compound; space group; system; theory; remark; result
(CH3)3CNH2 on the DMBD-covered Ru(0001) surface (1.3 DMBD nm⁻²); -; 1.59 nm² cell, dmbd: 2,3-dimethylbutadiene; rev-vdW-DF2; -; "net charge of the adsorbed species by Bader analysis 0.07 e; Δφ on adsorption -0.46 eV; largest harmonic frequency of the adsorbed species 3322 cm-1"
β-gallium sesquioxide; -; pair made of Li at the Ga position and S at the O position, in its lowest form at each charge; DFT-HSE06; not checked against measurements; "hydrostatic strain-induced shift in formation energy for charge state q = 0 at ΔV/V = -1.5% 129 meV; hydrostatic strain-induced shift in formation energy for charge state q = 0 at ΔV/V = +1.5% -144 meV; change in defect formation energy at -2% biaxial strain in the (001) plane for charge state 0 128 meV; change in defect formation energy at +2% biaxial strain in the (001) plane for charge state 0 -234 meV; strain-induced shift in formation energy for charge state q = 0, uniaxial stress along [100], ε = +1% -60 meV"
thermal ALD of NiSi on Ni/Si-terminated NiSi(111) from Ni(dmap)2, then SiH3Cl; -; doses: 10 Pa for 2 s then 100 Pa for 10 s, with 5 s purges, dmap: 1-dimethylamino-2-propoxide; a mean-field microkinetic model on optB88-vdW//rev-vdW-DF2 (worse than guessing on published processes); "this model missed its lab check; the precursor already loosens a ligand as it lands; the model has no sink for the precursor's carbon, so any that stays limits growth; saturation is unsure, as dense layers rebuild the surface; no growth of NiSi, with solid C favoured; that may be false, as this functional puts deposition too far uphill; not yet steady"; "net GPC (Ni, 200 °C) 0.036 atoms/nm²; net GPC (Si, 200 °C) 0.018 atoms/nm²"
gas-phase reaction HfI4 + SiCl(OSiH3)3 → HfClI3 + SiI(OSiH3)3; -; "second reactant: a molecular model of a chloride; surface modeled: silica"; ωB97X-D3(BJ); -; reaction entropy ΔS_r (298 K, 1 bar) 11.0 J/(mol K)
elementary step *Si3H8 → *SiH3SiH2SiH2 + *H on Si-terminated C54-TiSi2(111) in the presence of 3.7 preadsorbed N(CH3)2 per nm²; -; 1.36 nm² cell; rev-vdW-DF2; "the surface itself rearranges; the layer rearranges into a higher form than its reference, and a lower one may exist"; "length of the breaking Si-H bond in the transition state 1.94 Å; imaginary frequency of the transition state (magnitude, rigid slab) 639 cm-1; q_Bader(ads) at the TS -0.98 e; zero-point vibrational energy correction to the forward reaction barrier -0.12 eV"
gas-phase dissociative electron attachment e⁻ + YCl2(OtBu) → YCl2⁻ + OtBu; -; -; ωB97M-V//ωB97X-D3(BJ); not checked against measurements; thermodynamic energy threshold E_thr at 0 K 3.60 eV
amorphous In-Ga-O with In:Ga = 2:1; -; "In atom (bonded to 5 O; 2.98 Å from the defect) at an O vacancy holding two H (charge +2; as one H on metal and a hydroxyl; the missing O was bonded to 1 In and 2 Ga; nearest metals Ga at 2.0 Å, Ga at 2.1 Å, In at 2.4 Å, In at 3.0 Å and Ga at 3.7 Å)"; DFT-r2SCAN; "not checked against measurements; a learned potential made the glass; without the cell's charged background, about 0.2 eV higher per unit of positive charge; with the core hole its sign may differ"; "initial-state In 1s core-level shift (CLS) from the mean In binding energy in the defect-free film 0.51 eV; In 1s binding energy shift in the initial-state approximation, relative to the same atom without the defect 0.07 eV"
monoclinic HfO2; P21/c; Sc on Hf's site next to Ta on Hf's site, charge +1, spin 1/2, about C1 symmetry, nucleus: O with 2 Hf at 2.03 to 2.11 Å and 1 Sc at 2.05 Å, 2.77 Å from the atom with the most spin; DD-PBE0 on HSE06 geometries; -; "isotropic part of the ¹⁷O hyperfine tensor -6.32 MHz; anisotropic part b of the ¹⁷O hyperfine interaction (A∥ = a_iso + 2b) -6.81 MHz; nuclear quadrupole coupling constant of ¹⁷O 0.76 MHz; spin density integrated over the atom's Voronoi cell 0.039 electrons"
lattice diffusion of Mn in fcc Ir; -; -; DFT-PBEsol; the same calculation in r2SCAN missed its lab check; "energy of Mn in the substitutional position above its ground-state configuration there 0.00 eV; E(Mn_Ir + V_Ir pair) − E(most stable Mn state there) 1.90 eV"
α-cristobalite SiO2(101) surface with 4.9 single silanol groups/nm²; -; "reaction O-AlBr2* + NH3 → O-AlBr(NH2)* + HBr (co-reactant's ligand exchange; following O-H* + AlBr3 → O-AlBr2* + HBr; the grafted Al is bonded to one O and one OH of the surface), 1.63 nm² cell"; rev-vdW-DF2//r²SCAN+rVV10; "r2SCAN+rVV10 missed its lab check on barriers; a lower path may exist; the saddle covers only part of the step; the saddle may be that of another motion"; "intrinsic activation energy (adsorbed state to transition state) 1.97 eV; ΔE‡ relative to separated reactants 0.82 eV"
orthorhombic titanium monosilicide; Pnma; Br_i diffusion, at rest Br takes a site of Si and pushes that atom out, in the fastest direction, along [010]; RPBE + harmonic transition-state theory on rescaled r²SCAN geometries and vibrations; "not checked against measurements; the lowest interstitial has a host atom off its site, which may take a high barrier to reach; in the undisturbed crystal it would dissolve less, bind to vacancies more strongly and perhaps move faster; the small cell strains the interstitial, raising its energy; the small cell strains the saddle, raising its energy; one saddle of the network is mostly a move of host atoms, with an assumed prefactor; most of the impurity would be trapped at vacancies, so a measured diffusivity would be lower; reaching this path from the most stable site may cost more"; "log₁₀[D(100 °C)/(m² s⁻¹)] -25.6; log₁₀[D(400 °C)/(m² s⁻¹)] -17.4; log₁₀[D(800 °C)/(m² s⁻¹)] -13.6; apparent activation energy of the diffusion coefficient at 400 °C 1.37 eV; log10 of the diffusion pre-exponential factor D_0 (m²/s) at 400 °C -7.1"
hexagonal tantalum disilicide; P6222; unsupported nanowire of diameter 0.65 nm with its axis along [0001], made, 15 atoms per repeat, as Ta5Si10; DFT-r2SCAN; partly reconstructed from the ideal cut; "mean relative bond-length change Δd/d_0 on relaxing the ideal bulk-truncated structure 5.7 %; greatest width of the nanowire between atomic centres 5.9 Å"
hydroxyl-terminated wurtzite ZnO(0001) with bridging OH at a surface density of 5.6 nm⁻²; -; "surface O atom (bonded to Zn, and to Si of the adsorbate; 0.1 Å above the adsorbate-free surface's top heavy atom) beside the adsorbed product of the step O-H* + SiH(NMe2)3 → O-SiH(NMe2)2* + HNMe2, coverage 0.92 per nm²"; HSE06 ΔSCF on r²SCAN+rVV10 geometries; "its lab check passed, but had no case like this; the slab has an unscreened polarization field; the slab's own field lowers the top's lines by roughly 0.2 eV against the substrate's; the product may have lower forms"; "binding energy E_b of the oxygen 1s level with respect to the vacuum level of the surface without adsorbates (calibrated to one measured line) 533.68 eV; E_B(O 1s) − E_B(substrate O 1s) 0.56 eV"
4H-SiC(0001), with one H on each top Si atom; -; "etch step (*C)SiH3 + *Si-H → *C-*Si + SiH4(g), where the two that stay were already bonded before the step (SiH4 leaving, with a neighbour's H; once the site has reacted with 2 H2), 0.98 nm² cell"; transition-state theory on r²SCAN+rVV10; "this method missed its lab check on barriers; on the hexagonally stacked one of this polytype's two terraces"; "log10 of the first-order rate constant (s⁻¹) for crossing the reaction barrier at 25 °C -6.4; log10 of the first-order rate constant (s⁻¹) for crossing the reaction barrier at 250 °C 2.2; log10 of the first-order rate constant (s⁻¹) for crossing the reaction barrier at 600 °C 6.8"
aqueous cleavage of the Si-N bond of SiCl(OH)2-NHSiH3 (a cluster model of nitride with leftover Cl) by OH⁻ with N(CH3)4⁺; -; 3 further explicit waters, etchant at 1 mol/L, its parts already together, associative path; ωB97M-V/SMD//B3LYP-D4; "this method missed its lab check; ωB97M-V's Si-N barriers are far below those from measured etch rates"; "ΔG‡ at 25 °C (maximum rise in G from the reactants or any prior minimum) 72.0 kJ mol⁻¹; common logarithm of the transition-state theory (TST) rate per bond per second with 1 molar pre-associated etchant at 25 °C 0.2"
gaseous GeH3Me; -; name: methylgermane; binary-encounter-Bethe (BEB) theory on Hartree-Fock orbitals with an ωB97M-V threshold; this method missed its lab check; maximum total electron-impact ionization cross section 7.57 Å²